Simulation summary

Calculations on the reaction 3 Mo(N(CH3)2)4(g) + SiCl4(g) → Mo3Si(s) + 12 CH3NCH2(g) + 4 H2(g) + 4 HCl(g) with ωB97M-V with measured sublimation enthalpies and rev-vdW-DF2's formation energy of the solid (remark: this method missed its lab check) yield a reaction enthalpy at 298 K of 7.45 eV.

With CCSD(T) with measured sublimation enthalpies and rev-vdW-DF2's formation energy of the solid, we obtain for the reaction Ni(CH2CHCH2)2(g) + 2 SiH3CH3(g) → NiSi2(s) + 2 CH3CHCH2(g) + H2(g) + 2 CH4(g) a reaction enthalpy at 298 K of -3.40 eV.

With ωB97M(2) with measured sublimation enthalpies and rev-vdW-DF2's formation energy of the solid, we obtain for the reaction Co(iPr-dad)2(g) + Al(CH3CH(CH2)CH3)3(g) → CoAl(s) + 8 CH3CCH(g) + 4 HCN(g) + 23/2 H2(g) (iPr-dad: 1,4-diisopropyl-1,4-diazabutadiene) (remark: the same calculation in ωB97M-V missed its lab check) a reaction enthalpy at 298 K of 22.98 eV.

Calculations on the reaction Ir(acac)(CO)2(g) + SiH2Cl2(g) → IrSi(s) + CH3C(O)CHCCH2(g) + 1/2 CO2(g) + 3/2 CO(g) + 2 HCl(g) + 1/2 H2O(g) (acac: acetylacetonate) with ωB97M(2) with measured sublimation enthalpies and rev-vdW-DF2's formation energy of the solid (remark: the same calculation in ωB97M-V missed its lab check) yield a reaction enthalpy at 298 K of 2.85 eV.

Calculations on the reaction Ru(dmpd)2(g) + 7 HCHO(g) → Ru(s) + 7 C2H2(g) + 7 CO(g) + 11 H2(g) (dmpd: 2,4-dimethylpentadienyl) with ωB97M-V with measured sublimation enthalpies (remark: this method missed its lab check) yield a reaction enthalpy at 298 K of 15.54 eV.

With ωB97M-V with measured sublimation enthalpies, we obtain for the reaction Ir(acac)(CO)2(g) + 6 HCOOH(g) → Ir(s) + 13 CO(g) + 13/2 H2(g) + 3 H2O(g) (acac: acetylacetonate) (remark: this method missed its lab check) a reaction enthalpy at 298 K of 8.50 eV.

With ωB97M-V with measured sublimation enthalpies, we obtain for the reaction Mo(CH2CHCH2)4(g) + 6 HCHO(g) → Mo(s) + 6 C2H2(g) + 6 CO(g) + 10 H2(g) (remark: this method missed its lab check) a reaction enthalpy at 298 K of 11.15 eV.

With ωB97M(2) with measured sublimation enthalpies and rev-vdW-DF2's formation energy of the solid, we obtain for the reaction Cu(acac)2(g) + 2 [AlCl3]2(g) + 4 H2(g) → CuAl2(s) + 2 Al(acac)Cl2(g) + 8 HCl(g) (acac: acetylacetonate) (remark: the same calculation in ωB97M-V missed its lab check) a reaction enthalpy at 298 K of 4.70 eV.

Calculations on the reaction 2 CoCp2(g) + 9 AlH3(N(CH3)3)(g) → Co2Al9(s) + 9 N(CH3)3(g) + 10 C2H4(g) + 7/2 H2(g) with ωB97M(2) with measured sublimation enthalpies and rev-vdW-DF2's formation energy of the solid (remark: the same calculation in ωB97M-V missed its lab check) yield a reaction enthalpy at 298 K of -0.34 eV.

Calculations on the reaction TiBr4(g) + 13/2 [Al(CH3)2Cl]2(g) + 13/2 H2(g) → Al3Ti(s) + 26/3 Al(CH3)3(g) + 4/3 AlBr3(g) + 13 HCl(g) with ωB97M-V with measured sublimation enthalpies and rev-vdW-DF2's formation energy of the solid (remark: this method missed its lab check) yield a reaction enthalpy at 298 K of 22.67 eV.

Calculations on the reaction Rh(C2H4)2Cp(g) + 5/4 CH3CH2OH(g) → Rh(s) + 5/4 CH2CO(g) + 9/2 C2H4(g) with ωB97M-V with measured sublimation enthalpies (remark: this method missed its lab check) yield a reaction enthalpy at 298 K of 2.12 eV.

Calculations on the reaction RuH2(PF3)4(g) + 6 Al(C2H5)3(g) → RuAl6(s) + 4 PF3(g) + 18 C2H4(g) + 10 H2(g) with ωB97M(2) with measured sublimation enthalpies and rev-vdW-DF2's formation energy of the solid (remark: the same calculation in ωB97M-V missed its lab check) yield a reaction enthalpy at 298 K of 15.43 eV.

Calculations on the reaction TaF5(g) + 13/4 Si3H8(g) → TaSi2(s) + 5/4 SiF4(g) + 13/2 SiH4(g), per TaF5 consumed with ωB97M-V with measured sublimation enthalpies and rev-vdW-DF2's formation energy of the solid (remark: this method missed its lab check) yield a reaction enthalpy at 298 K of -4.49 eV.

With ωB97M(2) with measured sublimation enthalpies and rev-vdW-DF2's formation energy of the solid, we obtain for the reaction Ir(EtCp)(cod)(g) + Al(C2H5)3(g) → IrAl(s) + cyclo[C(CCH2)CHCHCHCH](g) + 7 C2H4(g) + H2(g) (cod: 1,5-cyclooctadiene) (remark: the same calculation in ωB97M-V missed its lab check) a reaction enthalpy at 298 K of 5.94 eV.

Calculations on the reaction 3 Ni(EtCp)2(g) + AlCl3(g) → Ni3Al(s) + 6 cyclo[C(CHCH3)CHCHCHCH](g) + 3/2 H2(g) + 3 HCl(g) with ωB97M(2) with measured sublimation enthalpies and rev-vdW-DF2's formation energy of the solid (remark: the same calculation in ωB97M-V missed its lab check) yield a reaction enthalpy at 298 K of 8.83 eV.

With ωB97M(2) with measured sublimation enthalpies and rev-vdW-DF2's formation energy of the solid, we obtain for the reaction 3/2 [RhCl(CO)2]2(g) + 11/4 Si2H6(g) → Rh3Si4(s) + 3/2 SiCl2(g) + 6 CO(g) + 33/4 H2(g) (remark: the same calculation in ωB97M-V missed its lab check) a reaction enthalpy at 298 K of -2.94 eV.

With CCSD(T) with measured sublimation enthalpies and rev-vdW-DF2's formation energy of the solid, we obtain for the reaction 5 [AlH(CH3)2]2(g) + TiI4(g) → TiAl2(s) + 4 Al(CH3)3(g) + 4 Al(CH3)2I(g) + 5 H2(g) a reaction enthalpy at 298 K of 1.44 eV.

Calculations on the reaction Ni(dmap)2(g) → Ni(s) + 2 CH3N(CH3)CH2C(CH3)O(g) + H2(g) (dmap: 1-dimethylamino-2-propoxide) with ωB97M-V with measured sublimation enthalpies (remark: this method missed its lab check) yield a reaction enthalpy at 298 K of 0.66 eV.

Calculations on the reaction TiBr4(g) + 3/2 SiH3Cl(g) → TiSi(s) + 1/2 SiHCl3(g) + 4 HBr(g) with ωB97M-V with measured sublimation enthalpies and rev-vdW-DF2's formation energy of the solid (remark: this method missed its lab check) yield a reaction enthalpy at 298 K of 1.81 eV.

Calculations on the reaction ScCp2Cl(g) + 11/2 [AlH(CH3)2]2(g) → Al3Sc(s) + 2 AlCp(g) + 5 Al(CH3)3(g) + AlCl(g) + 2 H2(g) + 7 CH4(g) with ωB97M(2) with measured sublimation enthalpies and rev-vdW-DF2's formation energy of the solid (remark: the same calculation in ωB97M-V missed its lab check) yield a reaction enthalpy at 298 K of 3.62 eV.

With CCSD(T) with measured sublimation enthalpies and rev-vdW-DF2's formation energy of the solid, we obtain for the reaction NbCl5(g) + 11/2 SiHCl3(g) + H2(g) → NbSi2(s) + 7/2 SiCl4(g) + 15/2 HCl(g) a reaction enthalpy at 298 K of 2.41 eV.

Calculations on the reaction 31 Ni(CH2CHCH2)Cp(g) + 12 SiCl4(g) + 55 H2(g) → Ni31Si12(s) + 31 CpH(g) + 31 CH3CHCH2(g) + 48 HCl(g) with CCSD(T) with measured sublimation enthalpies and rev-vdW-DF2's formation energy of the solid yield a reaction enthalpy at 298 K of -1.64 eV.

Calculations on the reaction Co(iPr-dad)2(g) + SiH3N(CH3)2(g) → CoSi(s) + 2 CH3CH(CH3)NCCHNC(CH3)CH3(g) + CH3NCH2(g) + 4 H2(g) (iPr-dad: 1,4-diisopropyl-1,4-diazabutadiene) with ωB97M(2) with measured sublimation enthalpies and rev-vdW-DF2's formation energy of the solid (remark: the same calculation in ωB97M-V missed its lab check) yield a reaction enthalpy at 298 K of 3.90 eV.

With ωB97M-V with measured sublimation enthalpies and rev-vdW-DF2's formation energy of the solid, we obtain for the reaction 3 Ir(acac)(CO)2(g) + 5 SiH3CH3(g) → Ir3Si5(s) + 3 CH3C(O)CHCCH2(g) + C2H4(g) + 9 CO(g) + 29/2 H2(g) (acac: acetylacetonate) (remark: this method missed its lab check) a reaction enthalpy at 298 K of 8.97 eV.